Computed values

rev-vdW-DF2 run on tetragonal GeS2 [I-42d] finished: computed energy gap = 2.23 eV [experiment: GeS2 (phase not stated): band gap 3.4 eV]
optB88-vdW run on CoAuBi₃ [P2₁/m], +2% biaxial strain in the (001) plane, other dimensions held finished: computed energy gap = 0.00 eV
DD-RSH-CAM run on Ba₄SbAs₃O₁₄ [C2/m] finished: computed energy gap = 3.43 eV
LC-ωPBE run on In₆NP₂As₃ [P3m1], -1% biaxial strain in the (0001) plane finished: computed energy gap = 3.81 eV
DFT-LDA run on SrZrO3 [Pnma] finished: computed energy gap = 3.66 eV
WC run on HfWGa [Imma] finished: computed energy gap = 0.00 eV
HSE run on MnPd2Ga [Fm-3m] finished: computed energy gap = 0.00 eV
OFR2 run on Y2Co4SiGeAs2 [Amm2] finished: computed energy gap = 0.00 eV